First-principles data

- α-cristobalite SiO2(101) with 4.9 single silanols per nm², band of the antisymmetric Hf-Cl stretch of Cl bonded to Hf (one mode per cell) at the reacting site after the step Ge-O-H* + HfCl4 → Ge-O-HfCl3* + HCl (earlier: GeCl4 binds at O-H and loses Cl as HCl, then H2O replaces the grafted group's Cl with OH, releasing HCl (three times)), 1.6 nm² cell: rev-vdW-DF2 (remark: not checked against measurements; the product may have lower forms; less sure, as it couples to atoms that were held) IIR per cell (E ⊥ surface) 0.0 km/mol